According to DFT (PBEsol), Er at the Y position in A-type yttrium(III) oxide (1 in 12) has a net spin magnetic moment per cell of 3 Bohr magnetons and a largest on-site spin moment of 2.872 Bohr magnetons. According to HSE03, Pd substituting for Ni in LaNiO2 (space group P4/mmm) (1 in 8) has a net spin magnetic moment per cell of 0.074 Bohr magnetons and a largest on-site spin moment of 1.052 Bohr magnetons. At the DFT (PBEsol) level, Ru at the Fe position in LiLa2FeO6 (space group R-3) (1 in 4) (remark: not the ground state) shows a net spin magnetic moment per cell of 11.92 Bohr magnetons and a largest on-site spin moment of 2.233 Bohr magnetons. According to DFT (PBEsol), Zr substituting for Ta in Na2LiTaS4 (space group P-42m) (1 in 4) has a net spin magnetic moment per cell of 1 Bohr magnetons and a largest on-site spin moment of 0.122 Bohr magnetons. According to r²SCAN+rVV10, Mn substituting for Fe in LiFeSi2O6 (space group C2/c) (1 in 4) (remark: not the ground state) has a net spin magnetic moment per cell of 19 Bohr magnetons and a largest on-site spin moment of 4.048 Bohr magnetons. At the vdW-DF-C09 level, Nb at the Hg position in stannite Cu2HgGeS4 (space group I-42m) (1 in 5) (remark: doubtful: the moment doesn't fit the electron count, so bands are partly filled on this k-mesh) shows a net spin magnetic moment per cell of 0.745 Bohr magnetons and a largest on-site spin moment of 0.563 Bohr magnetons. According to HSE06 hybrid DFT, In substituting for Cr in Fr2CrSe2 (space group Ibam) (1 in 6) has a net spin magnetic moment per cell of 21 Bohr magnetons and a largest on-site spin moment of 3.862 Bohr magnetons. According to r²SCAN+D4, a neutral Zn-site vacancy (site 2 of 8) in ordered Mg0.1Cd0.1Zn0.8Te (space group P1) (40-atom cell) (remark: doubtful: the moment doesn't fit the electron count, so bands are partly filled on this k-mesh) has a net spin magnetic moment per cell of 1.344 Bohr magnetons and a largest on-site spin moment of 0.159 Bohr magnetons. According to DFT (PBEsol), Zn at the Cu position in CuAsO4 (space group I-4) (1 in 4) has a net spin magnetic moment per cell of 0.960 Bohr magnetons and a largest on-site spin moment of 0.099 Bohr magnetons. According to PBEsol+U, Sb at the Mg position in MgZn2WN4 (space group I-42m) (1 in 5) has a net spin magnetic moment per cell of 0.999 Bohr magnetons and a largest on-site spin moment of 0.183 Bohr magnetons. At the HSE06 hybrid DFT level, Ag at the Ir position in Ti2IrAl3 (space group P63/mmc) (1 in 6) (remark: doubtful) shows a net spin magnetic moment per cell of 16.11 Bohr magnetons. According to r²SCAN+rVV10, a neutral Ge-site vacancy (site 1 of 3) in γ-lead tetragermanate (28-atom cell) has a net spin magnetic moment per cell of 0.074 Bohr magnetons and a largest on-site spin moment of 0.310 Bohr magnetons. According to optB88-vdW, Sb at the Po position (site 1 of 3) in Tl2Po (space group P3) (11.1% Sb) (remark: doubtful: the moment doesn't fit the electron count, so bands are partly filled on this k-mesh) has a net spin magnetic moment per cell of 0.692 Bohr magnetons and a largest on-site spin moment of 0.084 Bohr magnetons. According to DFT-LDA, a neutral interstitial Cu atom in high-pressure Ama2 lithium tetrahydroborate (48-atom cell) (remark: doubtful) has a net spin magnetic moment per cell of 0.924 Bohr magnetons. At the HISS level, N at the O position in plutonium oxyfluoride (space group P4/nmm) (1 in 8) shows a net spin magnetic moment per cell of 39 Bohr magnetons and a largest on-site spin moment of 4.365 Bohr magnetons. According to WC, W at the vanadium position in calcium metavanadate (space group C2/m) (1 in 6) has a net spin magnetic moment per cell of 1 Bohr magnetons and a largest on-site spin moment of 0.259 Bohr magnetons. According to LDA+U, Fe at the Si position (site 3 of 3) in δ-strontium metasilicate (1 in 6) has a net spin magnetic moment per cell of 4 Bohr magnetons and a largest on-site spin moment of 3.354 Bohr magnetons. At the r²SCAN+D3(BJ)-ATM level, a neutral interstitial Li atom in Ca6GeO8 (space group Fm-3m) (30-atom cell) shows a net spin magnetic moment per cell of 1 Bohr magnetons and a largest on-site spin moment of 0.183 Bohr magnetons. At the r2SCAN meta-GGA level, Nb at the vanadium position in SrVSi2O7 (space group P21/m) (1 in 4) (remark: doubtful: the run may have ended in a false, metastable or unconverged electronic or spin state) shows a net spin magnetic moment per cell of 4 Bohr magnetons. According to MS0, Br at the O position (site 1 of 4) in TaVO5 (space group Pnma) (1 in 20) has a net spin magnetic moment per cell of 1 Bohr magnetons and a largest on-site spin moment of 0.830 Bohr magnetons. At the HSE12s level, Nb substituting for W (next to 6 Se) in W3MoS2Se6 (space group Cm) (1 in 6) (remark: doubtful) shows a net spin magnetic moment per cell of 0.250 Bohr magnetons and a largest on-site spin moment of 0.114 Bohr magnetons. At the HSE06 hybrid DFT level, a neutral Hf-site vacancy in Hf2WTiO8 (space group C2) (36-atom cell) (remark: doubtful) shows a net spin magnetic moment per cell of 0.000 Bohr magnetons and a largest on-site spin moment of 0.763 Bohr magnetons. At the r²SCAN+rVV10 level, a neutral interstitial H atom in Rb2NaScBr6 (space group I4/m) (30-atom cell) shows a net spin magnetic moment per cell of 1 Bohr magnetons and a largest on-site spin moment of 0.736 Bohr magnetons. At the r2SCAN meta-GGA level, Mn at the Ag position in LiAgSO4 (space group I-4) (1 in 5) (remark: doubtful: the moment doesn't fit the electron count, so bands are partly filled on this k-mesh) shows a net spin magnetic moment per cell of 4.964 Bohr magnetons and a largest on-site spin moment of 4.494 Bohr magnetons.